Simulation summary

TaN (tantalum nitride) [P-62m, no. 189], ε-phase structure, in tension along [2-1-10], other stresses relaxed / r2SCAN / shortest Ta-N distance (among the unstrained crystal's neighbours, at the highest stress): 2.04 Å / longest Ta-N distance (among the unstrained crystal's neighbours, at the highest stress): 2.52 Å